Adsorbed atomic Cl on the (111) surface of Co [Fm-3m] (unreconstructed, with the B step (close-packed, with a triangular microfacet), on the vicinal (332) surface with terraces 11.3 Å wide, one Cl per 7.3 Å of step, with Cl at the step, in an fcc hollow, bonded to 2 Co of the step's edge and 1 Co of the terrace) was studied in r2SCAN+rVV10 on rescaled PBEsol geometries, where its atomic magnetic moment of chlorine equals 0.1 μB.